Task: estimate the CCSD(T)//ωB97X-D3(BJ) result for the gas-phase dissociative ionization e⁻ + PPhCl2 → PPhCl + Cl⁺ + 2 e⁻ (remark: not checked against measurements).
Answer: thermochemical threshold Eth(0 K) 16.15 eV

Task: estimate the r²SCAN-D4//ωB97X-D3(BJ) result for the gas-phase ion-pair formation e⁻ + As(NMe2)3 → As(NMe2)2⁻ + NMe2⁺ (rearranged) + e⁻ (remark: not checked against measurements).
Answer: thermochemical threshold Eth(0 K) 7.39 eV

Q: What does PBE0-D3(BJ)//ωB97X-D3(BJ) give for the gas-phase dissociative electron attachment e⁻ + YH(NMe2)2 → YH(NMe2)⁻ + NMe2 (remark: not checked against measurements)?
A: The thermochemical threshold Eth(0 K) is 2.88 eV.

Task: estimate the B2GP-PLYP-D3(BJ)//ωB97X-D3(BJ) result for the gas-phase dissociative electron attachment e⁻ + LaCl2(NiPr2) → LaCl2⁻ + NiPr2 (remark: not checked against measurements).
Answer: thermochemical threshold Eth(0 K) 2.61 eV

Task: estimate the B2GP-PLYP-D3(BJ)//ωB97X-D3(BJ) result for the gas-phase dissociative electron attachment e⁻ + MoCl5(py) → MoCl4(py)⁻ + Cl (py: pyridine) (remark: not checked against measurements).
Answer: thermochemical threshold Eth(0 K) -0.42 eV

Q: What does CCSD(T)//ωB97X-D3(BJ) give for the gas-phase ion-pair formation e⁻ + PCl2(NEt2) → PCl2⁻ + NEt2⁺ (rearranged) + e⁻ (remark: not checked against measurements)?
A: The thermochemical threshold Eth(0 K) is 6.64 eV.

Task: estimate the r²SCAN-D4//ωB97X-D3(BJ) result for the gas-phase ion-pair formation e⁻ + Cr(CO)5(OH2) → Cr(CO)4(OH2)⁻ + CO⁺ + e⁻ (remark: not checked against measurements).
Answer: thermochemical threshold Eth(0 K) 13.94 eV

Q: What does r²SCAN-D4//ωB97X-D3(BJ) give for the gas-phase ion-pair formation e⁻ + La(NEtMe)2(OH) → La(NEtMe)2⁺ (rearranged) + OH⁻ + e⁻ (remark: not checked against measurements)?
A: The thermochemical threshold Eth(0 K) is 7.93 eV.

Q: What does PBE0-D3(BJ)//ωB97X-D3(BJ) give for the gas-phase dissociative ionization e⁻ + AlMe2(hmds) → AlMe2 + hmds⁺ (rearranged) + 2 e⁻ (hmds: bis(trimethylsilyl)amido) (remark: not checked against measurements)?
A: The thermochemical threshold Eth(0 K) is 10.31 eV.

Task: estimate the B2GP-PLYP-D3(BJ)//ωB97X-D3(BJ) result for the gas-phase dissociative ionization e⁻ + Sb(NEtMe)2(OH) → Sb(NEtMe)2 + OH⁺ + 2 e⁻ (remark: not checked against measurements).
Answer: thermochemical threshold Eth(0 K) 16.58 eV

Q: What does CCSD(T)//ωB97X-D3(BJ) give for the gas-phase ion-pair formation e⁻ + SeH(NEt2) → SeH⁻ + NEt2⁺ (rearranged) + e⁻ (remark: not checked against measurements)?
A: The thermochemical threshold Eth(0 K) is 5.02 eV.

Task: estimate the B2GP-PLYP-D3(BJ)//ωB97X-D3(BJ) result for the gas-phase dissociative electron attachment e⁻ + PdCl2(tmeda) → PdCl(tmeda) + Cl⁻ (tmeda: tetramethylethylenediamine) (remark: not checked against measurements).
Answer: thermochemical threshold Eth(0 K) -0.13 eV

Task: estimate the B2GP-PLYP-D3(BJ)//ωB97X-D3(BJ) result for the gas-phase ion-pair formation e⁻ + TeMe(NiPr2) → TeMe⁻ + NiPr2⁺ (rearranged) + e⁻ (remark: not checked against measurements).
Answer: thermochemical threshold Eth(0 K) 4.71 eV

Task: estimate the ωB97M-V//ωB97X-D3(BJ) result for the gas-phase dissociative electron attachment e⁻ + CrO2(OEt)2 → CrO2(OEt)⁻ + OEt (remark: not checked against measurements; the double hybrid and the other functionals disagree; a structure keeps a stray imaginary mode).
Answer: thermochemical threshold Eth(0 K) 0.08 eV

Q: What does B2GP-PLYP-D3(BJ)//ωB97X-D3(BJ) give for the gas-phase ion-pair formation e⁻ + MoO2Cl2·C4H8O → MoO2Cl2⁻ + C4H8O⁺ + e⁻ (thf: tetrahydrofuran) (remark: not checked against measurements)?
A: The thermochemical threshold Eth(0 K) is 7.60 eV.

Q: What does PBE0-D3(BJ)//ωB97X-D3(BJ) give for the gas-phase ion-pair formation e⁻ + LaCl2(NiPr2) → LaCl(NiPr2)⁺ + Cl⁻ + e⁻ (remark: not checked against measurements)?
A: The thermochemical threshold Eth(0 K) is 6.64 eV.

Task: estimate the r²SCAN-D4//ωB97X-D3(BJ) result for the gas-phase dissociative ionization e⁻ + Zr(NMe2)2 → Zr(NMe2) + NMe2⁺ (rearranged) + 2 e⁻ (remark: not checked against measurements; a ground state's spin is unsure).
Answer: thermochemical threshold Eth(0 K) 9.82 eV

Q: What does CCSD(T)//ωB97X-D3(BJ) give for electron-impact cracking of Nb(SiH3)F4 gas to Nb(SiH3)F3⁺ + F + 2e⁻ (remark: not checked against measurements; a ground state's spin is unsure)?
A: The thermochemical threshold Eth(0 K) is 13.12 eV.

Task: estimate the B2GP-PLYP-D3(BJ)//ωB97X-D3(BJ) result for the gas-phase dissociative electron attachment e⁻ + NbF5(py) → NbF5⁻ + pyridine (py: pyridine) (remark: not checked against measurements).
Answer: thermochemical threshold Eth(0 K) -0.46 eV

Q: What does r²SCAN-D4//ωB97X-D3(BJ) give for the gas-phase dissociative ionization e⁻ + MnCp(CO)(SMe2) → MnCp(CO) + Me2S⁺ + 2 e⁻ (remark: not checked against measurements)?
A: The thermochemical threshold Eth(0 K) is 9.44 eV.

Q: What does ωB97M-V//ωB97X-D3(BJ) give for the gas-phase dissociative ionization e⁻ + MoF5(hmds) → MoF4(hmds)⁺ + F + 2 e⁻ (hmds: bis(trimethylsilyl)amido) (remark: not checked against measurements)?
A: The thermochemical threshold Eth(0 K) is 10.85 eV.

Task: estimate the r²SCAN-D4//ωB97X-D3(BJ) result for the gas-phase dissociative electron attachment e⁻ + Y(vinyl)3 → Y(vinyl)2⁻ + C2H3 (remark: not checked against measurements).
Answer: thermochemical threshold Eth(0 K) 2.79 eV

Task: estimate the PBE0-D3(BJ)//ωB97X-D3(BJ) result for the gas-phase ion-pair formation e⁻ + BMe3(SMe2) → BMe2(SMe2)⁺ + CH3⁻ + e⁻ (remark: not checked against measurements).
Answer: thermochemical threshold Eth(0 K) 8.65 eV

Task: estimate the PBE0-D3(BJ)//ωB97X-D3(BJ) result for the gas-phase dissociative electron attachment e⁻ + BCl2(hfac) → BCl(hfac) + Cl⁻ (hfac: hexafluoroacetylacetonato) (remark: not checked against measurements).
Answer: thermochemical threshold Eth(0 K) -0.98 eV

Q: What does ωB97M-V//ωB97X-D3(BJ) give for the gas-phase dissociative electron attachment e⁻ + GaMe2(iPr-amd) → GaMe(iPr-amd)⁻ + CH3 (iPr-amd: N,N'-diisopropylacetamidinato) (remark: not checked against measurements)?
A: The thermochemical threshold Eth(0 K) is 2.46 eV.

Task: estimate the r²SCAN-D4//ωB97X-D3(BJ) result for the gas-phase dissociative electron attachment e⁻ + Fe(CO)4(N2) → Fe(CO)3(N2)⁻ + CO (remark: not checked against measurements; the double hybrid and the other functionals disagree).
Answer: thermochemical threshold Eth(0 K) -0.78 eV

Task: estimate the PBE0-D3(BJ)//ωB97X-D3(BJ) result for the gas-phase dissociative ionization e⁻ + NbCl5(NHMe2) → NbCl4(NHMe2) + Cl⁺ + 2 e⁻ (remark: not checked against measurements).
Answer: thermochemical threshold Eth(0 K) 15.85 eV

Q: What does CCSD(T)//ωB97X-D3(BJ) give for the gas-phase ion-pair formation e⁻ + Mn(O2CH)2 → Mn(O2CH)⁺ + O2CH⁻ + e⁻ (remark: not checked against measurements)?
A: The thermochemical threshold Eth(0 K) is 8.85 eV.

Q: What does ωB97M-V//ωB97X-D3(BJ) give for the gas-phase dissociative ionization e⁻ + NiCl2(tmeda) → NiCl(tmeda)⁺ + Cl + 2 e⁻ (tmeda: tetramethylethylenediamine) (remark: not checked against measurements)?
A: The thermochemical threshold Eth(0 K) is 9.75 eV.

Task: estimate the r²SCAN-D4//ωB97X-D3(BJ) result for the gas-phase dissociative electron attachment e⁻ + Pd(OH)(Me-amd) → Pd(Me-amd) + OH⁻ (Me-amd: N,N'-dimethylacetamidinato) (remark: not checked against measurements).
Answer: thermochemical threshold Eth(0 K) 1.57 eV

Task: estimate the CCSD(T)//ωB97X-D3(BJ) result for the gas-phase dissociative ionization e⁻ + AlH(NMe2) → AlH + NMe2⁺ (rearranged) + 2 e⁻ (remark: not checked against measurements).
Answer: thermochemical threshold Eth(0 K) 8.24 eV

Q: What does r²SCAN-D4//ωB97X-D3(BJ) give for the gas-phase dissociative ionization e⁻ + Ru(NMe2) → Ru + NMe2⁺ (rearranged) + 2 e⁻ (remark: not checked against measurements; an atom's spin-orbit lowering may be too small)?
A: The thermochemical threshold Eth(0 K) is 8.29 eV.